First-principles data

## tetragonal Ti$_{5}$FeCo$_{4}$ (P4/mmm)
DFT-r2SCAN results
mean Bader basin volume (Ti): 9.9 Å³
mean Bader basin volume (Fe): 16.6 Å³
mean Bader basin volume (Co): 16.8 Å³

## Y3RuAl3Sn2 (P-62m)
DFT-r2SCAN results
mean Bader basin volume (Y): 16.4 Å³
mean Bader basin volume (Ru): 33.6 Å³
mean Bader basin volume (Al): 14.2 Å³
mean Bader basin volume (Sn): 36.1 Å³

## rhombohedral ordered MnIn$_{0.5}$Ga$_{0.5}$O$_{3}$ (R3)
r²SCAN+U results
mean Bader basin volume (Mn): 8.2 Å³
mean Bader basin volume (In): 11.8 Å³
mean Bader basin volume (Ga): 7.2 Å³
mean Bader basin volume (O): 12.0 Å³

## Y7Ag3 (P63mc)
DFT-r2SCAN results
mean Bader basin volume (Y): 24.3 Å³
mean Bader basin volume (Ag): 39.4 Å³

## hexagonal Ta (elemental tantalum) (P6$_{3}$/mmc)
DFT-r2SCAN results
mean Bader basin volume (Ta): 18.6 Å³

## tetragonal SrYAu (P4/nmm)
DFT-r2SCAN results
mean Bader basin volume (Sr): 25.2 Å³
mean Bader basin volume (Y): 19.5 Å³
mean Bader basin volume (Au): 52.0 Å³

## C8H12BClN4Se2Zn (P-1)
r²SCAN+rVV10 results
mean Bader basin volume (Zn): 13.4 Å³
mean Bader basin volume (B): 2.3 Å³
mean Bader basin volume (C): 9.7 Å³
mean Bader basin volume (N): 11.4 Å³
mean Bader basin volume (H): 6.6 Å³
mean Bader basin volume (Se): 31.5 Å³

## Ra2PbSe3 (Immm)
r²SCAN+rVV10 results
mean Bader basin volume (Ra): 32.2 Å³
mean Bader basin volume (Pb): 28.8 Å³
mean Bader basin volume (Se): 40.5 Å³

## Ba6Mn5O15 (R32)
r²SCAN+U results
mean Bader basin volume (Ba): 23.0 Å³
mean Bader basin volume (Mn): 7.7 Å³
mean Bader basin volume (O): 13.4 Å³

## HfIrLi₄O₆ (C2)
DFT-r2SCAN results
mean Bader basin volume (Li): 3.0 Å³
mean Bader basin volume (Hf): 9.7 Å³
mean Bader basin volume (Ir): 12.2 Å³
mean Bader basin volume (O): 13.3 Å³

## RuPd4Pt15 (P4/mmm)
DFT-r2SCAN results
mean Bader basin volume (Ru): 13.0 Å³
mean Bader basin volume (Pd): 13.5 Å³
mean Bader basin volume (Pt): 15.7 Å³

## monoclinic Sr$_{3}$CaRh (C2/m)
DFT-r2SCAN results
mean Bader basin volume (Sr): 34.0 Å³
mean Bader basin volume (Ca): 38.9 Å³
mean Bader basin volume (Rh): 59.3 Å³